Simulation summary

compound; symmetry; theory; net magnetization [μB per atom]; experiment
fluorite-type YbH₂; -; r2SCAN meta-GGA; 0.00; -
orthorhombic RbFeS₂; Immm, orthorhombic; r2SCAN+rVV10; 0.00; -
NpO2; Fm-3m; r2SCAN meta-GGA; 1.00; -
orthorhombic ordered W₀.₅Mo₀.₅O₂; Cmmm, orthorhombic; r2SCAN+U; 0.67; -
hexagonal Ti₅P₃; P6₃/mcm, hexagonal; r2SCAN meta-GGA; 0.13; -
huntite-type GdAl₃(BO₃)₄; -; r2SCAN meta-GGA; 0.35; -
trigonal Gd₂CF₂; P-3m1, trigonal; r2SCAN meta-GGA; 0.00; -
C15 YCo₂; -; r2SCAN meta-GGA; 0.67; YCo2 (amorphous): saturation moment per atom = 1.07 μB (approximate, moment per Co atom)
trigonal MnBr₂; P-3m1, trigonal; r2SCAN+U+rVV10; 0.00; -
orthorhombic CoPd₂Te₂; Ibam, orthorhombic; r2SCAN meta-GGA; 0.00; -
monoclinic CuMgP₄O₁₂; C2/c, monoclinic; r2SCAN meta-GGA; 0.06; -
tetragonal RuSbO₄; I4₁md, tetragonal; r2SCAN meta-GGA; 0.00; -
orthorhombic Mg₃MnN₄; Pmn2₁, orthorhombic; r2SCAN meta-GGA; 0.12; -
Cu3MnSe4; P-43m; r2SCAN meta-GGA; 0.25; -
monoclinic CaNbF₆; C2/m, monoclinic; r2SCAN meta-GGA; 0.12; -
tetragonal PdCuAsO; P4/nmm, tetragonal; r2SCAN meta-GGA; 0.00; -
triclinic SrTi₄O₈; P-1, triclinic; r2SCAN+U; 0.00; -
rhombohedral Ag₆NiF₁₂; R-3, rhombohedral; r2SCAN+U; 0.11; -
tetragonal EuZnAsF; P4/nmm, tetragonal; r2SCAN meta-GGA; 0.00; -
tetragonal Ag₂VF₆; P4₂/mnm, tetragonal; r2SCAN+U; 0.00; -
trigonal Sr₄Ru₂O₉; P321, trigonal; r2SCAN meta-GGA; 0.00; -
tetragonal BaLuCuFeO₅; P4mm, tetragonal; r2SCAN+U; 0.00; -
βI-Li₂CoSiO₄; -; r2SCAN+U; 0.00; -
triclinic V₄OF₁₁; P1, triclinic; r2SCAN+U; 0.44; -
hexagonal Ba₃ZrRu₂O₉; P6₃/mmc, hexagonal; r2SCAN meta-GGA; 0.13; -
cubic MnCu₃; Pm-3m, cubic; r2SCAN meta-GGA; 0.00; -
monoclinic CuSO₄·3H₂O; Cc, monoclinic; r2SCAN meta-GGA; 0.07; -
monoclinic CrPSe₄; C2/m, monoclinic; r2SCAN+rVV10; 0.00; -
Sr2ScMoO6; P21/c; r2SCAN+U; 0.10; -
trigonal MoCl₃; P-31c, trigonal; r2SCAN+U+rVV10; 0.00; -
Ni2FeSe4; C2/m; r2SCAN meta-GGA; 0.25; -
monoclinic CrP₃O₉; P2₁/c, monoclinic; r2SCAN+U; 0.00; -